Calculated properties

formula & case & theory & remark & oxygen binding energy referenced to the free atom (Fermi energy at the GaN valence-band maximum, positive if favourable) [eV] \\
\hline
an N vacancy with added O near the interface of Al2O3 on GaN(0001) & 1.5 Å into the GaN from interface 1, the Ga face, (0001), of GaN against Al2O3 & HISS & one site in one model; the defect moves or rebonds away from this site; includes a wider rearrangement of the stack; a lower state of another sort isn't counted; not checked against measurements & 3.05 \\